Calculated properties

* V2Cr2Al5 (Immm), +1% biaxial strain in the (001) plane: DFT (PBEsol) volume 14.0 Å³ per atom